[rev-vdW-DF2] Rh2In2Sn (space group P4/mbm), (100) surface, 10.6 Å film (remark: doubtful: it includes the strain energy of another functional's geometry): surface energy = 1.18 J/m²
[EAM (force field)] CuFe2Ni3 (space group #123), (110) facet, 10.5 Å thick layer: surface energy = 1.70 J/m²
[MACE-MPA-0 (machine-learned potential)] CHfTeZr (space group #164), (11-20) facet, 7.0 Å thick layer: surface energy = 1.43 J/m²
[r2SCAN+SOC] GaIrSc (space group #189), (10-10) facet, 6.1 Å thick layer: surface energy = 1.73 J/m²
[HSEsol] Y5N (space group R-3m), (11-20) surface, 6.9 Å film (remark: doubtful: it includes the strain energy of another functional's geometry): surface energy = 1.25 J/m²
[MACE-MPA-0 (machine-learned potential)] Mo8Nb2W (space group #12), (001) facet, 13.6 Å thick layer: surface energy = 3.01 J/m²
[r²SCAN] Y5RuIr4 (space group P4/mmm), (110) surface, 9.6 Å film: surface energy = 1.55 J/m²
[r²SCAN] Hf4MoPd (space group P4/mmm), (110) surface, 7.0 Å film: surface energy = 1.89 J/m²
[EAM (force field)] Co3PdNi2 (space group P4/mmm), (101) surface, 9.8 Å film: surface energy = 2.01 J/m²
[HSEsol] Ta3NbP4 (space group Imm2), (100) surface, 8.2 Å film (remark: doubtful: it includes the strain energy of another functional's geometry): surface energy = 2.96 J/m²
[HISS] CoSiTa4 (space group #124), (101) facet, 5.8 Å thick layer (remark: doubtful: it includes the strain energy of another functional's geometry): surface energy = 3.12 J/m²
[HSEsol] AuBaGeIn2 (space group #107), (100) facet, 4.7 Å thick layer (remark: doubtful: it includes the strain energy of another functional's geometry): surface energy = 0.77 J/m²